Computed values

When NaLaIn₂I₆ (R3) (uniaxial strain ε = -4.5% along [0001]) is calculated with HSE06 hybrid DFT (remark: doubtful: two programs disagree under PBEsol), the me* is 1.56 m0.

When LaNiO₆Br (P312) is calculated with r2SCAN+rVV10 (remark: not the ground state), the me* is 1.21 m0.

We ran HSE06+D3 on C₃H₁₂TlN (R3m) (pressurized to 3 GPa) (remark: doubtful) and found that its me* is 1.99 m0.

When LiZrIrSi (F-43m) is calculated with SCAN+rVV10, the me* is 0.44 m0.

When caesium silver bismuth chloride double perovskite (under biaxial strain of -1.5% in the (001) plane) is calculated with DFT (PBEsol), the me* is 0.37 m0.

We ran DFT (PBEsol) on MgSnP₂O₈ (C2/m) (under biaxial strain of -1% in the (010) plane) and found that its me* is 0.55 m0.

We ran LMBJ on C₁₈H₁₆N₄O₂ (P-1) (pressurized to 6 GPa) (remark: doubtful) and found that its me* is 4.63 m0.

When NaInHfF₆ (P312) is calculated with HSE06 hybrid DFT, the me* is 0.73 m0.

We ran DFT (PBEsol) on bismuth oxysulphide (Bi₂O₂S) (Pnnm) (under biaxial strain of +1.5% in the (100) plane) and found that its me* is 0.19 m0.

When C₁₄H₁₂O₈S₄ (P-1) (pressurized to 4.5 GPa) is calculated with HSE06+D3(BJ) (remark: doubtful: the k-points may have missed a band edge, or a crossing of bands), the me* is 2.89 m0.

When LaInS2 (R-3m) is calculated with r2SCAN meta-GGA, the me* is 1.72 m0.

When melilite-type Ca₂ZnGe₂O₇ is calculated with DFT (PBEsol), the me* is 0.39 m0.

When InGeTe₃ (R-3) is calculated with r2SCAN+D3(BJ), the me* is 0.11 m0.

We ran GLLB-SC on MgMoN2 (P63/mmc) (-0.5% uniaxial strain along [11-20]) and found that its me* is 0.59 m0.

When CdMnSe₂ (Cm) (under biaxial strain of -1.6% in the (001) plane) is calculated with DFT-LDA, the me* is 0.13 m0.

When CsCl-type CsBr (Pm-3m) is calculated with DFT (PBEsol), the me* is 0.29 m0.

When MgCd₅SeTe₅ (P3m1) is calculated with HSE06 hybrid DFT, the me* is 0.12 m0.

When Nb₄Ir₄Ga₂BiSb (I-4) (shear strain of +2.25% between the [110] and [001] directions) is calculated with DFT (PBEsol) (remark: doubtful), the me* is 0.24 m0.

When C₄H₈N₁₀O₈ (P-1) is calculated with DFT-LDA (remark: doubtful), the me* is 3.78 m0.

We ran DFT (PBEsol) on PbHfSiO₅ (C2/c) (remark: doubtful) and found that its me* is 1.38 m0.

When K₂AcBiS₄ (P2/m) is calculated with DFT (PBEsol) (remark: doubtful), the me* is 0.40 m0.

We ran DFT-LDA on C2H6N10O2 (P-1) (remark: doubtful) and found that its me* is 3.29 m0.

We ran TASK on ScInBr₆ (Fm-3m) and found that its me* is 0.43 m0.

When ScTlSe₂O₈ (P-3m1) is calculated with DFT (PBEsol), the me* is 0.62 m0.